Computed values

Formula  System  Method  Remark  Result
amorphous WO3 with 4.1 OH per nm² (a model of tungsten's native oxide), carrying the product of O-H* + RuCpEt(CO)2 → O-Ru(C5H5)(CO)2* + C2H6  reaction Ru(C5H5)(CO)2* + H2 → RuH(CO)2* + CpH, 1.46 nm² cell  rev-vdW-DF2//r2SCAN+rVV10  not checked against measurements; a lower path may exist; one patch of a glass that a learned potential made; the precursor's own reaction is doubtful  surface reaction barrier starting from the adsorbed state 1.85 eV; E_TS − E(separated reactants) 1.75 eV
amorphous SiO2 with 4.1 OH per nm², carrying the product of O-H* + CoCp(CO)2 → O-Co(CO)2* + CpH  reaction Co(CO)2* + H2 → Co(CO)(H2)* + CO, 1.45 nm² cell, gas at 10 Pa  transition-state theory on optB88-vdW//r2SCAN+rVV10  not checked against measurements; one patch of a glass that a learned potential made; the precursor's own reaction is doubtful; the slab has a lower form  E_A (Arrhenius) for volatile product desorption at 250 °C 0.22 eV; log10 of the rate coefficient for desorption of the gaseous product in s⁻¹ at 250 °C 12.3
bare Ru(0001)  reaction Si(OH)(OtBu)3 → C12H27O4Si* + H* (by O-H scission; Si(OH)(OtBu)3 = tris(tert-butoxy)(hydroxy)silane) at a full inhibitor layer of butanethiol (bound by BuSH → C4H9S* + ½ H2; 5.7 per nm²), 1.57 nm² cell, gas at 10 Pa  transition-state theory on rev-vdW-DF2//r2SCAN+rVV10  not checked against measurements; a surface atom is drawn up, over an unknown barrier; from a constrained structure, not a true saddle; the final products' energy is unknown; with estimated vibrations  log10 of net reaction events per site per second at 150 °C, disregarding competing reactions -84.1; log10 of net reaction events per site per second at 250 °C, disregarding competing reactions -68.5; log10 of net reaction events per site per second at 350 °C, disregarding competing reactions -57.8
TiN(111) capped by 1 ML O in the next-layer N positions, with one in three O bearing H  Mo(C6H6)2 adsorbed, surface cell area 0.93 nm²  rev-vdW-DF2//r2SCAN+rVV10  not checked against measurements; a structure isn't fully relaxed  non-dissociative adsorption energy (negative if bound) -0.89 eV
a-HfO2 slab with 6.7 surface OH per nm²  reaction O-H* + HfCl4 → O-HfCl3* + HCl at a full inhibitor layer of isopropanol (bound by iPrOH + OH* → C3H7O* + H2O; 5.0 per nm²), surface cell area 1.19 nm²  r2SCAN+rVV10  not checked against measurements; includes a rearrangement of the surface; one patch of a glass that a learned potential made; other bonds change too  reaction energy from the separated reactants to the adsorbed products -0.81 eV; E(separated products) − E(separated reactants) -0.46 eV
Si(100)-(2×1), with one H on each dimer atom  bis(cyclopentadienyl)nickel adsorbed, 1.18 nm² cell  transition-state theory on r2SCAN+rVV10  not checked against measurements  Arrhenius activation energy E_a,des for desorption of the intact molecule, T = 250 °C 0.39 eV; lg(A/s⁻¹) for desorption of the undissociated molecule, T = 250 °C 16.1; log10(k_des/s⁻¹) for molecular desorption at 150 °C 11.4; log10(k_des/s⁻¹) for molecular desorption at 250 °C 12.3; log10(k_des/s⁻¹) for molecular desorption at 350 °C 12.9
(0001) facet of wurtzite-type ZnO bearing 5.6 bridging hydroxyl (OH) groups per square nanometer  reaction [C6H6N]* + MoO2Cl2 → Cl* + [C6H6N]MoO2Cl at a full inhibitor layer of aniline (bound by aniline + OH* → C6H6N* + H2O; 4.9 per nm²), surface cell area 1.44 nm²  rev-vdW-DF2//r2SCAN+rVV10  not checked against measurements; in the adsorbed product the ligand only bridges to the surface; other bonds change too; the polar slab has an unscreened field  reaction energy from the separated reactants to the adsorbed products -0.13 eV
bare W(110) slab  reaction MoCp2H2 → MoH(C5H5)2* + H* (MoCp2H2 = bis(cyclopentadienyl)dihydridomolybdenum) at a full inhibitor layer of aniline (bound by aniline → C6H6N* + ½ H2; 2.7 per nm²), less one molecule per cell,, surface cell area 1.48 nm²  rev-vdW-DF2//r2SCAN+rVV10  not checked against measurements; other bonds change too  reaction energy from the separated reactants to the adsorbed products -1.58 eV
bare Cu(100) slab  reaction Ru(tmm)(CO)3 → Ru(tmm)(CO)2* + CO* (Ru(tmm)(CO)3 = tricarbonyl(trimethylenemethane)ruthenium) at a full inhibitor layer of (dimethylamino)trimethylsilane (bound by SiMe3(NMe2) → SiC5H14N* + ½ H2; 2.0 per nm²), surface cell area 1.01 nm²  r2SCAN+rVV10  -  Bader charge on the reacting Cu atom in the transition state 0.00 e; Bader charge on the reacting Ru atom in the transition state 0.85 e; Bader charge on the reacting C atom in the transition state 1.11 e
a-Si2N2O surface with 1.7 NH2 nm⁻², 3.4 OH nm⁻² and 3.4 NH nm⁻²  bis(ethylbenzene)molybdenum adsorbed, supercell area 1.18 nm², p_gas = 10 Pa  transition-state theory on optB88-vdW//r2SCAN+rVV10  not checked against measurements; one patch of a glass that a learned potential made; the slab has a lower form  log₁₀ of the equilibrium fractional surface coverage of the undissociated molecule at 250 °C, reactions excluded -4.1
a-Al2O3 slab with 7.2 surface OH per nm²  MoCl5 adsorbed on a full inhibitor layer of FC6H4NH2 (bound by FC6H4NH2 + OH* → C6H5NF* + H2O; 3.6 per nm²), less one molecule per cell,, surface cell area 1.11 nm²  r2SCAN+rVV10  not checked against measurements; includes a rearrangement of the surface; one patch of a glass that a learned potential made; the slab has a lower form  non-dissociative adsorption energy (negative if bound) -1.55 eV
Ge(100)-p(2×2) (bare surface, buckled dimers)  reaction Ge2H6 → GeH3* + GeH3*, supercell area 1.28 nm², p_gas = 10 Pa  transition-state theory on rev-vdW-DF2//r2SCAN+rVV10  this method missed its lab check on sticking probabilities; a lower path may exist; an approximate top, which may be no true saddle  log10 of net reaction events per site per second at 150 °C, disregarding competing reactions -1.3; log10 of net reaction events per site per second at 250 °C, disregarding competing reactions -1.0; log10 of net reaction events per site per second at 350 °C, disregarding competing reactions -0.8; log10 of net reaction events per site per second at 450 °C, disregarding competing reactions -0.8
bare Mo(110) versus GaN(0001), with OH on three in four of the top Ga atoms and H2O on the rest  initial uptake of Mo(CO)6 with no inhibitor, precursor at 10 Pa  transition-state theory on r2SCAN+rVV10 (no better than guessing on published processes)  this method missed its lab check on sticking probabilities; first steps on ideal surfaces, not a film's selectivity; the slab has a lower form; this approach missed its lab check on selectivity; uptake on Mo(110) may be too high  log10 of the Mo(110)/GaN uptake rate ratio at 150 °C 16.0; log10 of the Mo(110)/GaN uptake rate ratio at 250 °C 13.7; log10 of the Mo(110)/GaN uptake rate ratio at 350 °C 12.1
bare Rh(111) slab  reaction C4H9S* → C4H9* + S* at a full inhibitor layer of butanethiol (bound by BuSH → C4H9S* + ½ H2; 7.0 per nm²), surface cell area 0.99 nm²  RPBE//r2SCAN+rVV10  r2SCAN+rVV10 missed its lab check on layers' densities and losses; a lower path may exist; its electronic state is in doubt; r2SCAN+rVV10's magnetism here may be an artefact  reaction barrier 1.58 eV
amorphous MoO3 with 4.1 × 10¹⁴ OH/cm² (model of Mo native oxide)  bis(ethylcyclopentadienyl)ruthenium adsorbed on a full inhibitor layer of 3-hexyne (bound by hexyne + H* → C6H11*; 2.7 per nm²), less one molecule per cell,, surface cell area 1.46 nm²  transition-state theory on r2SCAN+rVV10  not checked against measurements; one patch of a glass that a learned potential made; with estimated vibrations  Arrhenius activation energy E_a,des for desorption of the intact molecule, T = 250 °C 0.69 eV; lg(A/s⁻¹) for desorption of the undissociated molecule, T = 250 °C 18.2; log10(k_des/s⁻¹) for molecular desorption at 150 °C 10.0; log10(k_des/s⁻¹) for molecular desorption at 250 °C 11.6; log10(k_des/s⁻¹) for molecular desorption at 350 °C 12.7
bare Mo(110) slab  reaction [C4H9S]* + InCp → C5H5* + [C4H9S]In (InCp = (cyclopentadienyl)indium) at a full inhibitor layer of butanethiol (bound by BuSH → C4H9S* + ½ H2; 5.9 per nm²), supercell area 1.54 nm², p_gas = 10 Pa  transition-state theory on r2SCAN+rVV10  not checked against measurements; a higher saddle may lie on the way; an unconfirmed saddle; with estimated vibrations  Arrhenius activation energy referenced to the adsorbed state at 250 °C 2.17 eV; log10 A (s⁻¹), reaction from the adsorbed state, 250 °C 11.7; log k (base 10, k in s⁻¹) for the surface reaction from the adsorbed state at 250 °C -9.1; log10 of the probability of reaction per gas-surface collision at 250 °C -23.6
bare c-TaN(100) (distorted)  reaction [C2H5O]* + HfCl4 → Cl* + [C2H5O]HfCl3 at a full inhibitor layer of ethanol (bound by EtOH → C2H5O* + ½ H2; 7.8 per nm²), surface cell area 1.54 nm²  rev-vdW-DF2//r2SCAN+rVV10  not checked against measurements; a structure isn't fully relaxed; from a constrained structure, not a true saddle; its electronic state is in doubt; the ideal slab's distortion is peculiar to this cell  E_TS − E(separated reactants) 4.62 eV; surface reaction barrier starting from the adsorbed state 4.93 eV
bare Co(0001) slab  Co(CO)3(NO) adsorbed, supercell area 0.84 nm², p_gas = 10 Pa  transition-state theory on rev-vdW-DF2//r2SCAN+rVV10  this method missed its lab check on desorption  log₁₀ of the equilibrium fractional surface coverage of the undissociated molecule at 250 °C, reactions excluded 0.0